Calculations on VW (#227) (+1.5% biaxial strain in (111), no Poisson relaxation) with r2SCAN yield a density of states within about 0.2 eV of the Fermi level of 0.952 states/eV per atom, a mean Fermi velocity of 4.857 10⁵ m/s, an energy relative to the unstrained cell of 11.02 meV/atom and a mean in-plane stress, positive in tension of 7.630 GPa.